First-principles data

With AK13, we obtain for monoclinic CaCdSeTe2Zn (C2, No. 5) a direction-averaged optical dielectric constant of 5.191 and a directionally averaged long-wavelength refractive index of 2.278.
With r²SCAN, we obtain for tetragonal At2Cl2Cs2Pb (I4/mmm, No. 139) (-2% uniaxial deformation along [110]) a strain energy Es of 1.367 meV atom⁻¹ and a longitudinal stress in uniaxial tension (+) or compression (−) of -0.487 GPa.
With GGA-PBEsol, we obtain for hexagonal Ni5Pd (P-6m2, No. 187) (remark: without LO-TO splitting) an ω_max(Γ) of 297 cm-1.
Calculations on tetragonal ordered BaSe0.75Te0.25 (I4/mmm, No. 139) (uniaxial ε_[110] = +1%, ε⊥ = 0) with r²SCAN yield an average distance from each atom to its closest neighbor of 3.334 Å, a minimum distance from Ba to its nearest neighbors of 3.260 Å and a d_max from Ba to its first coordination shell of 3.486 Å.
With HSEsol, we obtain for cubic F6PdSr (Fm-3m, No. 225) (under biaxial strain of +1% in the (001) plane) a calculated band gap of 4.6 eV.
Calculations on Ti3WRu2 (P4/mmm) with PET-MAD-S 1.6 (machine-learned potential) (remark: without LO-TO splitting) yield an ω_max(Γ) of 345 cm-1.
With HSE, we obtain for tetragonal CdCs2O2 (I4/mmm, No. 139) a mean atomic volume of 29 Å³ per atom.
Calculations on tetragonal ordered Mg0.5Zn0.5Te (P-4m2, No. 115) with HSE yield a mass per unit volume of 4.571 g/cm^3, an average distance from each atom to its closest neighbor of 2.718 Å, a cell parameter a of 4.444 Å, a lattice constant c of 12.69 Å and a ⟨d⟩ from the Mg site to its 4 NNs of 2.781 Å.
With r²SCAN, we obtain for Ba3OS2 (P-3m1) a directionally averaged hole effective mass (harmonic mean) of 0.706 m₀.
Calculations on hexagonal AsHfNbP (P-6m2, No. 187) with rSCAN yield a density of states within about 0.2 eV of the Fermi energy of 0.419 states/eV per atom.
With MACE-MPA-0 (machine-learned potential), we obtain for TiRhNi2 (I4/mmm) a stiffness matrix element C44 of 124.4 GPa, a Poisson's ratio νH in the Hill approximation of 0.310, a polycrystalline longitudinal sound velocity of 6.129 km/s, a S-wave velocity of the polycrystalline material of 3.217 km/s and an elastic-constant Debye temperature TD of 457.3 K.
With r²SCAN, we obtain for orthorhombic Ir3Mg (Cmmm, No. 65) an EPC constant λ of 0.597 and a 300 K electron mean free path of 4.447 nm.